DFT results

Task: estimate the PBEsol result for the (100) face of Al$_{2}$GaAs$_{3}$ (space group #119) (10.0 Å film).
Answer: electron affinity χ 4.5 eV

Task: estimate the PBEsol result for the (010) face of Sr$_{2}$CN$_{2}$Cl$_{2}$ (space group #12) (4.2 Å film).
Answer: electron affinity χ 1.9 eV

Task: estimate the LDA result for an atomically thin sheet of WSSe (space group #12) (1 layer).
Answer: electron affinity χ 3.9 eV

Q: What does r2SCAN+D3(BJ) give for an atomically thin sheet of W$_{3}$S$_{3}$TeSe$_{2}$ (space group #8) (2 layers) (remark: doubtful)?
A: The electron affinity χ is 5.3 eV.